- single oxygen vacancy with an added NH unit near the amorphous La2O3/amorphous SiO2 heterointerface, 0.5 Å into the amorphous La2O3 from interface 1: HISS (remark: one site in one model; a metastable level in HSE06; the passivant doesn't stay bonded at the defect; includes a wider rearrangement of the stack; its depth differs with its charge; the same calculation in HSE06 missed its lab check) trap energy E_T − E_V for the -1/-2 transition, with respect to the a-La2O3 valence band 3.81 eV